Simulation summary

Compound; Space group; System; Functional; Remark; Heat of formation [eV atom⁻¹]; lab value
BaMg2Tl; Fm-3m; -; PET-OMat-S (machine-learned potential); -; -0.1; -
Co2AgCu; Cm; -; SevenNet-0 (machine-learned potential); doubtful: it relaxed to a cell whose proportions differ from the given one's by over 8%; 0.3; -
tetragonal HfO2; -; -; DFT (PBEsol); doubtful: it includes the strain energy of another functional's geometry; -3.6; HfO2 (phase not stated): formation enthalpy = -3.925 eV/atom
MnCuCdAl; P4mm; -; DFT (PBEsol); -; 0.0; -
ordered Cd0.5Hg0.5S0.5Te0.5; R3m; -; r2SCAN meta-GGA; -; -0.4; -
Sb2S3; R-3m; -; optB88-vdW; doubtful: it includes the strain energy of another functional's geometry; -0.4; Sb2S3 (Pnma): formation enthalpy = -35.7 kcal/mol (291 K)
gamma-InSe; -; -; DFT-LDA; doubtful: it includes the strain energy of another functional's geometry; -0.5; formation enthalpy = -118 kJ/mol, or -0.6115 eV/atom (rhombohedral, 298 K)
silver sulfide Ag2S; Cmcm; -; PET-OMat-S (machine-learned potential); -; -0.1; Ag2S (P21/c): formation enthalpy = -31.8 kJ/mol (298.15 K)
ordered Ge1.5Sn1.5N4; Pm; -; PET-OMat-S (machine-learned potential); -; 0.1; -
Mg2Mo3O8; P63mc; -; RPBE; doubtful: it includes the strain energy of another functional's geometry; -2.1; -
Ba2IrO8RhSr2; Amm2; -; MACE-MPA-0 (machine-learned potential); -; -2.1; -
tetragonal AgInS2; -; -; DFT (PBE); -; -0.4; -
CdSeSnTe; R3m; -; DFT (PBEsol); -; -0.4; -
Ge2Hf3N8Si; Pm; -; DFT (PBEsol); doubtful; -0.9; -
ordered Sn0.25Ge0.75S0.5Se1.5; -; two-dimensional crystal; DFT (PBEsol); -; -0.2; -
MgZn3Ge4Te12; Pm; -; DFT (PBE); doubtful: it includes the strain energy of another functional's geometry; -0.1; -
ordered Ba0.5Sr0.5ZrO3; Cmcm; -; DFT (PBE); -; -3.3; -
Ga4TeSe3; P3m1; -; PBE+D2; doubtful: it includes the strain energy of another functional's geometry; -0.5; -
RhCuAl4 intermetallic; I422; -; revPBE; doubtful: it includes the strain energy of another functional's geometry; -0.4; -
ordered Ba0.5Ca0.5Ga2P2; P-3m1; -; r2SCAN meta-GGA; doubtful: it includes the strain energy of another functional's geometry; -0.8; -
ordered Hf0.5Zr0.5Si0.5Ge0.5O4; I-4m2; -; SCAN; -; -3.2; -
Al3AuCo2CuIn3; Pm; -; DFT (PBE); -; -0.2; -
ordered Hf0.75Zr0.25Se2; C2/m; -; r2SCAN+D3(BJ); -; -1.6; -
ordered Sn0.25Ge0.25Si0.5O2; C2; -; DFT-LDA; -; -2.3; -
TaCo2Ni; R-3m; -; r2SCAN meta-GGA; -; -0.2; -
GeBi2Se2Te2; R3m; sheet, 1 layer; r2SCAN+rVV10; doubtful: it includes the strain energy of another functional's geometry; -0.2; -
Ga3AlAs4; Cm; -; PBEsol+D3(BJ); doubtful: it includes the strain energy of another functional's geometry; -0.3; -
lithium copper germanide Li2CuGe; F-43m; -; PET-MAD-S 1.6 (machine-learned potential); -; -0.3; -
ordered SnS1.25Te0.75; R3m; -; PET-OMat-S (machine-learned potential); -; -0.3; -
lead aluminum tin oxide PbAl2SnO6; R3; -; MACE-MPA-0+D3(BJ) (machine-learned potential); -; -2.3; -
ordered GaAl0.5In0.5O3; R3; -; SevenNet-0+D3(BJ) (machine-learned potential); -; -2.1; -
ordered GaP0.25As0.5Sb0.25; Cm; -; PET-OMAD-S (machine-learned potential); -; -0.3; -